[HSE06] AgSn2Bi3 in Cc: energy of formation = 0.12 eV/atom
[r2SCAN] AlNi2Pd in P4/mmm, -1.5% uniaxial strain parallel to [001]: lowest optical phonon at the zone centre (negative if imaginary) = 155.4 cm⁻¹
[PBEsol] AlInO6Sc2 in P21/c: volume = 10.5 Å³/atom
[r2SCAN] GeO4Zr in Cmmm: mean electronic relative permittivity = 4.490, long-wavelength refractive index (mean over directions) = 2.119
[r2SCAN] BiCl6InK2 in R3: hole mass (harmonic mean over directions) = 0.484 m_e
[LDA] AuBa2InO4 in P4/mmm: calculated band gap = 1.38 eV
[MACE-MPA-0+D3(BJ) (machine-learned potential)] Cd2GeP4Sn in I-4, +3.6% (100) biaxial strain, out-of-plane dimension fixed: energy relative to the unstrained cell = 27.37 meV/atom, mean in-plane stress, positive in tension = 4.620 GPa
[PET-OMat-S (machine-learned potential)] AuCuMgZn in F-43m: bulk modulus = 97 GPa